{"formula": "tetragonal TiNb₇", "sg": "I4/mmm, #139", "case": "Cr replacing Nb (Cr_Nb) (site 2 of 3), sublattice concentration 1/28", "xc": "HISS", "density of states within about 0.4 eV of the Fermi level [states/eV per atom]": 1.139}
{"formula": "tetragonal NbWMo₂", "sg": "P4/mmm, #123", "case": "neutral Mo-on-W antisite defect (Mo_W), 32-atom simulation cell", "xc": "r2SCAN meta-GGA", "density of states within about 0.4 eV of the Fermi level [states/eV per atom]": 0.476}
{"formula": "tetragonal Hf₃TaRu₄", "sg": "P4/mmm, #123", "case": "neutral vacant Ta site (Va_Ta), 32-atom simulation cell", "xc": "HSE06 hybrid DFT", "density of states within about 0.4 eV of the Fermi level [states/eV per atom]": 0.135}
{"formula": "hexagonal Ru₄Ir", "sg": "P6̄m2, #187", "case": "Co replacing Ru (Co_Ru) (site 4 of 5), doped with 12.5% cobalt", "xc": "r²SCAN-L", "density of states within about 0.4 eV of the Fermi level [states/eV per atom]": 0.930, "spin polarisation near the Fermi level [%]": -1.95, "net spin moment of the cell [μB]": 1.419, "largest spin moment on one atom [μB]": 1.426}
{"formula": "hexagonal Nb₄NiInC₂", "sg": "P6̄m2, #187", "case": "neutral In-on-Nb antisite defect (In_Nb) (site 2 of 2), 32-atom simulation cell", "xc": "HISS", "density of states within about 0.4 eV of the Fermi level [states/eV per atom]": 0.344}
{"formula": "TiPtPd", "sg": "Pnma", "xc": "SCAN+rVV10", "density of states within about 0.4 eV of the Fermi level [states/eV per atom]": 0.561}
{"formula": "Zr2PbO2", "sg": "I4/mmm", "case": "Hf substituting for Zr, 25% Hf", "xc": "MS0", "density of states within about 0.4 eV of the Fermi level [states/eV per atom]": 0.411}
{"formula": "triclinic Sr₂N₂I", "sg": "P1̄, #2", "case": "Na replacing Sr (Na_Sr), sublattice concentration 1/12", "xc": "rev-vdW-DF2", "density of states within about 0.4 eV of the Fermi level [states/eV per atom]": 0.420}
{"formula": "monoclinic Hf₄O", "sg": "C2/c, #15", "case": "W replacing Hf (W_Hf) (14-fold site), sublattice concentration 1/24", "xc": "HSE06 hybrid DFT", "density of states within about 0.4 eV of the Fermi level [states/eV per atom]": 0.428}
{"formula": "Sc2Mn3Fe", "sg": "P63/mmc", "case": "neutral Mn-on-Fe antisite, 36-atom cell", "xc": "DFT (PBEsol)", "density of states within about 0.4 eV of the Fermi level [states/eV per atom]": 1.114, "spin polarisation near the Fermi level [%]": 4.39, "net spin moment of the cell [μB]": 8.159, "largest spin moment on one atom [μB]": 1.130}
{"formula": "trigonal Nb₃V₈Al", "sg": "P3m1, #156", "case": "neutral Al-on-Nb antisite defect (Al_Nb) (next to 1 Al, 3 Nb and 12 V), 36-atom simulation cell", "xc": "HISS", "density of states within about 0.4 eV of the Fermi level [states/eV per atom]": 0.768}
{"formula": "rhombohedral BaRh₂Sb", "sg": "R3̄m, #166", "case": "Ge replacing Sb (Ge_Sb), sublattice concentration 1/8", "xc": "rev-vdW-DF2", "density of states within about 0.4 eV of the Fermi level [states/eV per atom]": 0.639}
{"formula": "C15 NbCr2", "sg": "Fd-3m", "case": "Bi substituting for Cr, 1 in 16", "xc": "HISS", "density of states within about 0.4 eV of the Fermi level [states/eV per atom]": 0.531}
{"formula": "IrAl3", "sg": "No. 194", "case": "Bi-on-Ir substitution, with 5.56% bismuth", "xc": "r2SCAN meta-GGA", "density of states within about 0.4 eV of the Fermi level [states/eV per atom]": 0.217}
{"formula": "Ca3Cu4", "sg": "R-3", "case": "Ag substituting for Cu (site 1 of 3), 1 in 16", "xc": "DFT (PBEsol)", "density of states within about 0.4 eV of the Fermi level [states/eV per atom]": 0.471}
{"formula": "orthorhombic YRhGe", "sg": "Pnma, #62", "case": "neutral H interstitial (Hᵢ), 24-atom simulation cell", "xc": "r2SCAN meta-GGA", "density of states within about 0.4 eV of the Fermi level [states/eV per atom]": 0.466}